UNI (P4/nmm) was studied in optB88-vdW+U, where its magnetic moment per atom equals 0.67 μB/atom.